Simulation summary

Crystal & Space group & Case & Method & Remark & Frequency of the lowest Γ-point optical mode (negative values denote imaginary frequencies) [cm⁻¹] \\
\hline
1T-HfSe2 & P-3m1 & -0.8% biaxial strain in the (0001) plane & PBE+D3(BJ) & - & 93.50 \\
MgIrP₂ & R3m, #160 & - & SevenNet-l3i5 (machine-learned potential) & - & 92.76 \\
NaCuCr2F8 & Immm & - & PET-OMat-S (machine-learned potential) & - & 81.80 \\
Pb₃GeSn₂ & Imm2, #44 & - & SevenNet-0 (machine-learned potential) & doubtful: it relaxed to a cell whose proportions differ from the given one's by over 8% & 14.19 \\
CaNa2ZrS4 & Pc & - & SevenNet-l3i5 (machine-learned potential) & - & 76.85 \\
TaVN2 & P-6m2 & - & DFT (r2SCAN) & - & 222.1 \\
O3-lithium cobalt oxide & - & biaxial ε_∥ = -0.5%, (112̄0) plane & DFT (PBEsol) & - & 249.7 \\
t-hafnium oxide & - & -1% uniaxial strain parallel to [001] & PET-OMat-S (machine-learned potential) & - & 61.80 \\
NbAs & I41md & +3% uniaxial strain along [100] & DFT (PBEsol) & - & 146.5 \\
SiH & P3̄m1, #164 & - & r2SCAN+D3(BJ) & - & 398.3 \\
Fe6TeSe5 & R32 & - & MACE-MPA-0 (machine-learned potential) & doubtful: it relaxed to a cell whose proportions differ from the given one's by over 8% & 67.34 \\
marcasite-type iron diselenide & - & biaxial ε_∥ = +2%, (010) plane & DFT (r2SCAN) & - & 149.4 \\
Na₂ZnVO₄ & P6̄m2, #187 & - & SevenNet-l3i5 (machine-learned potential) & - & 51.79 \\
PbGeO₂ & P4/nmm, #129 & - & DFT (LDA) & - & -66.26 \\
IrVO₄ & P4̄2₁m, #113 & - & SevenNet-l3i5 (machine-learned potential) & doubtful: it relaxed to a cell whose proportions differ from the given one's by over 8% & 135.5 \\
antifluorite magnesium stannide & Fm3̄m, #225 & under 1 GPa & DFT (PBE) & - & 195.1 \\